DFT results

r2SCAN meta-GGA gives Tl2WBr6 in Fm-3m, No. 225 (ε_biax = -2% in the (111) plane) a calculated E_g of 0.00 eV.
PET-OMAD-S (machine-learned potential) predicts that SrAg2S2 in I4/mmm has a volume of 20.5 Å3/atom.
r2SCAN+D4 predicts that C7H5NS5 in P-1, No. 2 (uniaxial strain ∥ [100]: -0.5%) (remark: doubtful) has a directionally averaged hole effective mass (harmonic mean) of 1.716 m_e.
mBJ predicts that CsK2RhO2 in I4/mmm, No. 139 (ε_biax = +3% in the (001) plane) has a maximum atom-resolved spin moment of 1.436 Bohr magnetons.